| Formula | Space group | Method | Computed band gap [eV] |
|---|---|---|---|
| SbP5As6 | Cm, #8 | LDA | 0.00 |